Simulation summary

formula, space group, system, functional, remark, result
HfRh₃, #221, -, r²SCAN, -, density of states within about 0.4 eV of the Fermi level 0.847 states/eV per atom
delta-WN, P-6m2, -, PBEsol, -, density of states within about 0.4 eV of the Fermi level 0.506 states/eV per atom
PbSi₅Ge₆, #156, "Bi(Si) (site 3 of 5), Bi doping level: 20%", PBE, -, density of states within about 0.4 eV of the Fermi level 0.199 states/eV per atom
Ni₂TlSe₂, #139, "Cl(Se), on 1 of 10 sublattice sites", PBEsol, -, density of states within about 0.4 eV of the Fermi level 0.686 states/eV per atom
Ta3Cl8, -, sheet, r²SCAN, "doubtful: the average over energy may be far from the value at the Fermi level itself, and can even change the other way", density of states within about 0.4 eV of the Fermi level 0.249 states/eV per atom
zinc-blende gallium bismuthide, -, "In(Ga), on 1 of 16 sublattice sites", PBEsol+D3, -, density of states within about 0.4 eV of the Fermi level 0.107 states/eV per atom
TiNbCN, P-6m2, "neutral N vacancy (next to 1 Nb and 4 Ti), 36-atom cell", rev-vdW-DF2, -, density of states within about 0.4 eV of the Fermi level 0.475 states/eV per atom
TaNbW₂S₈, #25, "Bi(S) (next to 1 Ta and 2 W), Bi doping level: 12.5%", PBE+D3(BJ), -, density of states within about 0.4 eV of the Fermi level 0.391 states/eV per atom
Ge2SiC, P-4m2, -, PBEsol, -, density of states within about 0.4 eV of the Fermi level 0.096 states/eV per atom
CeMo2CSi2, Cmmm, "La substituting for Ce, under +1% of biaxial strain in the (110) plane (on the ordered crystal's own axes), 1 in 4", PBEsol, -, density of states within about 0.4 eV of the Fermi level 0.864 states/eV per atom
Ta₄CN₂, #139, -, LDA, -, density of states within about 0.4 eV of the Fermi level 0.429 states/eV per atom
rock-salt scandium phosphide, #225, "neutral V(P), 32 atoms per supercell", r²SCAN, -, density of states within about 0.4 eV of the Fermi level 0.215 states/eV per atom
WGe, #198, "P(Ge), P doping level: 6.25%", r²SCAN, -, density of states within about 0.4 eV of the Fermi level 0.558 states/eV per atom
ordered Sn₀.₄Si₀.₆, #160, "P(Si) (site 4 of 6), P doping level: 5.56%", r²SCAN, doubtful, density of states within about 0.4 eV of the Fermi level 0.203 states/eV per atom
RbAgF3, I4/mcm, -, AM05, -, density of states within about 0.4 eV of the Fermi level 0.260 states/eV per atom
PtAuSnGe7, P1, -, PBEsol, doubtful, density of states within about 0.4 eV of the Fermi level 0.358 states/eV per atom
Ta₂NbN₃, #189, "Bi(Nb), on 1 of 6 sublattice sites", r²SCAN, -, density of states within about 0.4 eV of the Fermi level 0.137 states/eV per atom
ordered Sn₀.₅Ge₀.₅, #69, +3% biaxial strain in the (001) plane, r²SCAN, -, density of states within about 0.4 eV of the Fermi level 0.420 states/eV per atom
AuAg₃In, #8, -, LAK, -, density of states within about 0.4 eV of the Fermi level 0.269 states/eV per atom
Hf₄Ti₄Si₅, #65, "As(Si) (site 2 of 4), on 1 of 10 sublattice sites", PBE, -, density of states within about 0.4 eV of the Fermi level 0.830 states/eV per atom
NbWS₃Se, -, "Cl(Se) in a sheet, Cl doping level: 25%", r²SCAN, -, density of states within about 0.4 eV of the Fermi level 0.381 states/eV per atom
Ti3Se4, P63/m, "neutral Se vacancy (4-fold site), 28-atom cell", PBEsol, -, density of states within about 0.4 eV of the Fermi level 0.679 states/eV per atom
TaNbAsP, #44, -, PW91, -, density of states within about 0.4 eV of the Fermi level 0.242 states/eV per atom
ZrCuSi₂, #129, -, PBEsol, -, density of states within about 0.4 eV of the Fermi level 0.345 states/eV per atom
Mg₅Pb, #189, "Sn(Mg) (next to 10 Mg and 2 Pb), on 1 of 30 sublattice sites", r²SCAN, -, density of states within about 0.4 eV of the Fermi level 0.390 states/eV per atom
hR6-calcium disilicide, -, "Ti(Ca), on 1 of 8 sublattice sites", WC, -, density of states within about 0.4 eV of the Fermi level 0.281 states/eV per atom; spin polarisation near the Fermi level 20.47 %; net spin moment of the cell 1.346 μB; largest spin moment on one atom 1.004 μB
TiCuAl₄, #65, "Fe(Cu), on 1 of 4 sublattice sites", PBE, -, density of states within about 0.4 eV of the Fermi level 0.492 states/eV per atom
ordered Sn₀.₁₂₅Si₀.₈₇₅, #156, "Mg(Si) (site 1 of 7), on 1 of 28 sublattice sites", PBEsol, -, density of states within about 0.4 eV of the Fermi level 0.164 states/eV per atom
Ga₃AlAsSb₃, #156, -, WC, -, density of states within about 0.4 eV of the Fermi level 0.058 states/eV per atom
InGaNAs, R3m, "C substituting for N, 1 in 7", PBE+D3(BJ), -, density of states within about 0.4 eV of the Fermi level 0.125 states/eV per atom
HfTiSe₂Te₂, #156, "Ga(Ti), on 1 of 4 sublattice sites", PBE, -, density of states within about 0.4 eV of the Fermi level 0.281 states/eV per atom
PtFeNi₆, #225, -, revPBE, -, density of states within about 0.4 eV of the Fermi level 1.127 states/eV per atom; spin polarisation near the Fermi level -58.03 %; largest spin moment on one atom 3.016 μB